Computed values

compound; symmetry; system; theory; result
tetragonal HfTiAg2; P4mm; -; DFT-PBEsol; lowest Γ-point phonon frequency excluding acoustic modes (imaginary reported as negative) 122.0 1/cm
NaAlO2; I-42d; -; DFT-HSE06; calculated energy gap 5.84 eV
monoclinic CdHgZn2Se4; Cm; uniaxial strain ∥ [100]: +2%; Stillinger-Weber (force field); lowest Γ-point phonon frequency excluding acoustic modes (imaginary reported as negative) 59.99 1/cm
orthorhombic Ga6NPSb4; Pmm2; -; SOGGA; heat of formation -0.06 eV/atom